{"compound": "Ti2PtN", "space_group": "R-3m", "method": "DFT (r2SCAN)", "reflectance at a wavelength of 450 nm [%]": 49, "reflectance at a wavelength of 550 nm [%]": 44, "reflectance at a wavelength of 633 nm [%]": 57, "reflectance at a wavelength of 650 nm [%]": 59}
{"compound": "Mn3Ni4Zn", "space_group": "R-3m", "method": "DFT (r2SCAN)", "reflectance at a wavelength of 450 nm [%]": 41, "reflectance at a wavelength of 550 nm [%]": 46, "reflectance at a wavelength of 633 nm [%]": 53, "reflectance at a wavelength of 650 nm [%]": 53}
{"compound": "NbWMoMn", "space_group": "F4̄3m", "method": "DFT (r2SCAN)", "reflectance at a wavelength of 450 nm [%]": 63, "reflectance at a wavelength of 550 nm [%]": 59, "reflectance at a wavelength of 633 nm [%]": 63, "reflectance at a wavelength of 650 nm [%]": 64}
{"compound": "CuHf4S8", "space_group": "F-43m", "method": "DFT (r2SCAN)", "reflectance at a wavelength of 450 nm [%]": 31, "reflectance at a wavelength of 550 nm [%]": 37, "reflectance at a wavelength of 633 nm [%]": 28, "reflectance at a wavelength of 650 nm [%]": 27}
{"compound": "CaYZn", "space_group": "I4mm", "method": "DFT (r2SCAN)", "reflectance at a wavelength of 450 nm [%]": 53, "reflectance at a wavelength of 550 nm [%]": 60, "reflectance at a wavelength of 633 nm [%]": 54, "reflectance at a wavelength of 650 nm [%]": 57}
{"compound": "LaFeAl₉", "space_group": "P6₃/mmc", "method": "DFT (r2SCAN)", "reflectance at a wavelength of 450 nm [%]": 65, "reflectance at a wavelength of 550 nm [%]": 67, "reflectance at a wavelength of 633 nm [%]": 65, "reflectance at a wavelength of 650 nm [%]": 65}
{"compound": "TaRuRhGa", "space_group": "I4̄m2", "method": "DFT (r2SCAN)", "reflectance at a wavelength of 450 nm [%]": 52, "reflectance at a wavelength of 550 nm [%]": 50, "reflectance at a wavelength of 633 nm [%]": 48, "reflectance at a wavelength of 650 nm [%]": 48}
{"compound": "Sc₄Fe₇Ge₆", "space_group": "Im3̄m", "method": "DFT (r2SCAN)", "reflectance at a wavelength of 450 nm [%]": 44, "reflectance at a wavelength of 550 nm [%]": 50, "reflectance at a wavelength of 633 nm [%]": 53, "reflectance at a wavelength of 650 nm [%]": 54}
{"compound": "Ca₂PdGa₁₂", "space_group": "P4/mmm", "method": "DFT (r2SCAN)", "reflectance at a wavelength of 450 nm [%]": 63, "reflectance at a wavelength of 550 nm [%]": 62, "reflectance at a wavelength of 633 nm [%]": 60, "reflectance at a wavelength of 650 nm [%]": 59}
{"compound": "BaPd₂InSn", "space_group": "P4/nmm", "method": "DFT (r2SCAN)", "reflectance at a wavelength of 450 nm [%]": 40, "reflectance at a wavelength of 550 nm [%]": 68, "reflectance at a wavelength of 633 nm [%]": 73, "reflectance at a wavelength of 650 nm [%]": 72}
{"compound": "Ba₂AuGa₃", "space_group": "Fmmm", "method": "DFT (r2SCAN)", "reflectance at a wavelength of 450 nm [%]": 36, "reflectance at a wavelength of 550 nm [%]": 50, "reflectance at a wavelength of 633 nm [%]": 56, "reflectance at a wavelength of 650 nm [%]": 56}
{"compound": "Sc₄Pd₁₅In", "space_group": "P4/mmm", "method": "DFT (r2SCAN)", "reflectance at a wavelength of 450 nm [%]": 69, "reflectance at a wavelength of 550 nm [%]": 60, "reflectance at a wavelength of 633 nm [%]": 52, "reflectance at a wavelength of 650 nm [%]": 51}